DFT results

crystal & symmetry & case & functional & result \\
\hline
ordered W$_{0.5}$Mo$_{0.5}$N & #156 & oxygen at the nitrogen position (site 4 of 4), 1 in 16 & DFT (PBE) & density of states within about 0.4 eV of the Fermi level 0.390 states/eV per atom \\
(001) Cd$_2$Au$_3$ surface & #12 & 4.7 Å film & DFT (PBEsol) & work function 4.3 eV \\